Simulation summary

When K6NbTlAs4 (Pnma) is calculated with r²SCAN+rVV10, the distance between the nearest niobium and arsenic atoms is 2.46 Å, the distance between the nearest thallium and arsenic atoms is 2.87 Å, the distance between the nearest potassium and arsenic atoms is 3.17 Å and the distance between nearest potassium atoms is 3.34 Å.
When KPbPaS4 (Imma, #74) is calculated with r²SCAN+rVV10, the ΔEf is -1.42 eV atom⁻¹.
We ran r2SCAN on Cs2Zr(IO3)6 (R-3, #148) and found that its mh (∥ ab) is 4.3 m_0 and its hole eff. mass (c direction) is 2.2 m_0.
When CuI (P3m1, #156) is calculated with r²SCAN+rVV10, the mh (∥ ab) is 1.9 m_0 and the hole eff. mass (c direction) is 4.3 m_0. When CuI (F-43m) is measured, the hole mass is 1.4 m_e (from emission band temperature shift, exciton-electron collision emission). When CuI (γ, F-43m) is measured, the hole mass is 1.4 m_e.